## Ti$_{3}$Nb$_{2}$Ru$_{5}$ in No. 123, (1 1 0) face, film 4.3 angstroms in thickness
SOGGA results
remark: doubtful: it includes the strain energy of another functional's geometry
specific surface energy: 2.59 J/m2

## Mn$_{4}$PdNi$_{5}$ in No. 47
HSE06 hybrid DFT results
remark: doubtful: it relaxed to a cell whose proportions differ from the given one's by over 8%
mean density of states in a window of roughly ±0.4 eV centred on E$_{F}$: 0.179 states/eV per atom
spin polarization near the Fermi level: 31.84 %
largest on-site spin moment: 4.087 μ_B

## Hf$_{6}$PtAl$_{2}$ in No. 189
DFT (PBEsol) results
mean density of states in a window of roughly ±0.4 eV centred on E$_{F}$: 0.843 states/eV per atom

## Ta2WVS8 in P3m1
r2SCAN+D3(BJ) results
lattice parameter along the a axis: 3.251 Å
unit-cell edge length c: 24.45 Å

## MgSnO2 in Aem2
r2SCAN+D3(BJ) results
lattice parameter along the a axis: 10.16 Å
unit cell dimension b: 4.360 Å
unit-cell edge length c: 4.880 Å

## AlB2P2As in C2, (100) surface, 10.3 Å film
HSE06 hybrid DFT results
computed E$_{g}$^dir: 1.222 eV

## CaAgBi in Cmc21, Pt substituting for Ag, 1 in 8
HSE06 hybrid DFT results
computed HOMO-LUMO energy gap ΔE$_{HL}$: 0.000 eV

## Hg3ZnSe2Te2 in Pm
HSE06 hybrid DFT results
computed HOMO-LUMO energy gap ΔE$_{HL}$: 0.015 eV

## Pb$_{4}$Sn$_{2}$Te$_{3}$Se$_{3}$ in No. 12
HSE12 results
computed energy gap: 0.58 eV

## Nb$_{3}$Te$_{2}$ in No. 139, neutral missing niobium atom (9-fold site), Te-rich case, periodic cell with 25 atoms
HSE06+D3(BJ) results
remark: doubtful: it includes the strain energy of another functional's geometry
formation energy E$_{f}$: 1.97 eV

## Cs2KZrOF5 in I4mm, neutral F vacancy (6-fold site), 30-atom cell
r2SCAN meta-GGA results
remark: doubtful: two programs disagree under PBEsol
computed largest eigenvalue gap in the neighborhood of the Fermi level: 3.610 eV

## CuHgF$_{5}$ in No. 12, aluminum-for-mercury substitution, substituted fraction x = 1/4
SCAN0 results
remark: doubtful
computed largest eigenvalue gap in the neighborhood of the Fermi level: 2.898 eV

## Rh$_{3}$Si in No. 140
MS1 results
remark: doubtful: it includes the strain energy of another functional's geometry
heat of formation: -0.50 eV per atom

## Ga3Al3N5As in P3m1, neutral Ga vacancy (site 2 of 3), 48-atom cell, from the pure elements
r2SCAN+SOC results
formation energy E$_{f}$: 2.03 eV

## CuIn$_{2}$AsS$_{2}$ in No. 119, (1 0 0) face, film 10.2 angstroms in thickness
MS0 results
remark: doubtful: it includes the strain energy of another functional's geometry
specific surface energy: 0.49 J/m2

## WInO$_{4}$ in No. 65, (0 1 0) face, film 10.5 angstroms in thickness
HSEsol results
work function Φ: 4.25 eV

## KFeAs in No. 129, (1 0 0) face, film 9.6 angstroms in thickness
SCAN+rVV10 results
remark: doubtful
work function Φ: 2.39 eV

## Sc$_{4}$Hf$_{3}$ZrN$_{8}$ in No. 166, carbon-for-nitrogen substitution (next to 2 Hf, 3 Sc and 1 Zr), substituted fraction x = 1/16
r2SCAN meta-GGA results
lattice parameter along the a axis: 6.403 Å
unit-cell edge length c: 15.68 Å
average distance from the impurity site to the 6 nearest atoms: 2.257 Å
volume change per atom: 0.645 %

## Cd$_{3}$SeTe$_{2}$ in No. 9
HSE06 hybrid DFT results
computed energy gap: 1.40 eV

## Cu$_{2}$SnTe$_{3}$ in No. 44, (0 1 0) face, film 6.4 angstroms in thickness
MS-B86bl results
remark: doubtful: it includes the strain energy of another functional's geometry
specific surface energy: 0.21 J/m2

## Zr$_{3}$IrNi$_{2}$Zn$_{3}$ in No. 189
DFT (PBEsol) results
mean density of states in a window of roughly ±0.2 eV centred on E$_{F}$: 0.727 states/eV per atom
G$_{Hill}$: 53.63 GPa
Young's modulus (Voigt–Reuss–Hill average): 144.1 GPa
c$_{11}$: 243.5 GPa
c$_{12}$: 124.5 GPa
c$_{13}$: 131.1 GPa

## LuPb2 in I4/mmm, (101) surface, 10.9 Å film
MS-B86bl results
computed energy gap: 0.00 eV

## Pb2Sn2S3Se in P4mm, (110) surface, 11.7 Å film
r2SCAN meta-GGA results
specific surface energy: 0.06 J/m2

## Cd3Zn2Se2Te3 in R3m, (11-20) surface, 8.7 Å film
HSE06 hybrid DFT results
average nearest-neighbor distance ⟨d$_{NN}$⟩: 2.596 Å
film thickness measured between the outermost atomic centers: 7.544 Å
closest atom–atom distance: 2.398 Å

## Ni$_{3}$Sb in No. 221, (1 1 1) face, film 4.2 angstroms in thickness
TM results
remark: doubtful: the average over energy may be far from the value at the Fermi level itself, and can even change the other way
mean density of states in a window of roughly ±0.2 eV centred on E$_{F}$: 1.228 states/eV per atom

## Cu3Au-type VPt$_{3}$, magnesium-for-platinum substitution, dopant: Mg, 16.7%
WC results
mean density of states in a window of roughly ±0.4 eV centred on E$_{F}$: 0.927 states/eV per atom
spin polarization near the Fermi level: 71.48 %
total spin moment m$_{s}$ of the cell: 4.031 μ_B
largest on-site spin moment: 1.786 μ_B

## SrZn$_{3}$Ga$_{9}$ in No. 12, silicon-for-gallium substitution (site 1 of 5), dopant: Si, 5.56%
r2SCAN meta-GGA results
mean density of states in a window of roughly ±0.4 eV centred on E$_{F}$: 0.315 states/eV per atom

## ScRh$_{2}$Si in No. 139
r2SCAN meta-GGA results
lattice parameter along the a axis: 4.148 Å
unit-cell edge length c: 6.658 Å
mass density: 8.085 g/cc
average nearest-neighbor distance ⟨d$_{NN}$⟩: 2.659 Å
closest atom–atom distance: 2.659 Å

## Au$_{3}$Ag$_{2}$In in No. 187, (11$\bar{2}$0) face, film 4.4 angstroms in thickness
r2SCAN meta-GGA results
average nearest-neighbor distance ⟨d$_{NN}$⟩: 2.800 Å
film thickness measured between the outermost atomic centers: 3.611 Å
closest atom–atom distance: 2.778 Å

## V$_{2}$W$_{3}$N$_{5}$ in No. 187, niobium-for-vanadium substitution, substituted fraction x = 1/8
PET-MAD-S 1.6 (machine-learned potential) results
substitutional energy: 0.25 eV

## Ag$_{3}$PdZn$_{2}$Si$_{4}$ in No. 5
r2SCAN meta-GGA results
mean density of states in a window of roughly ±0.4 eV centred on E$_{F}$: 0.290 states/eV per atom

## ZrAu$_{2}$Ga in No. 225
DFT (PBEsol) results
mean density of states in a window of roughly ±0.4 eV centred on E$_{F}$: 0.366 states/eV per atom